DFT results

compound; functional; remark; result
amorphous Y87Ta13 oxide; r2SCAN with HSE06's shift; a learned potential made the glass; "calculated E_g (Tauc) 5.144 eV; refractive index at 633 nm 2.001"
a-Se₆₀Ge₂₁S₁₉; a learned potential; -; "mass density ρ_m 3.558 g/cm3; number density 31.171 atoms/nm³; ⟨CN⟩ 2.424"
amorphous Ga36In33Sn31 oxide; r2SCAN+rVV10; "a learned potential made the glass; this method failed its lab check; its conductivities tend to be low"; κ_AF at 600 K 0.914 W m⁻¹ K⁻¹
amorphous Sb31Ge7Se62; r2SCAN+rVV10; a learned potential made the glass; "harmonic heat capacity at 500 K 0.268 J/(g K); harmonic heat capacity at 600 K 0.269 J/(g K)"